Computed values

Crystal; System; Theory; Remark; Core-level C 1s binding-energy shift (relative to C bonded to 2 H and 2 C in gaseous butanal, 1.52 and 1.52 Å from its heavy neighbours) [eV]; Initial-state part of the C 1s shift (relative to C bonded to 2 H and 2 C in gaseous butanal, 1.52 and 1.52 Å from its heavy neighbours) [eV]; Final-state (screening) part of the C 1s shift (relative to C bonded to 2 H and 2 C in gaseous butanal, 1.52 and 1.52 Å from its heavy neighbours) [eV]
α-cristobalite SiO2(101) with 4.9 single silanols per nm²; "C atom (in a molecule with no bond to the surface; bonded to 2 H and 2 C; C-C 1.52 Å) of intact adsorbed butanal, coverage 0.61 per nm²"; r2SCAN ΔSCF on r2SCAN+rVV10 geometries; "not checked against measurements; at best metastable, as a reacted form is lower"; -0.10; 0.65; -0.75